Simulation summary

Calculations on a Sb vacancy next to interstitial H in zinc blende gallium antimonide (q = 0, point group Cs) with HSE06 at r²SCAN's lattice yield a d(H–Ga) at the defect (64-atom host supercell, 1 k-point) of 1.574 Å.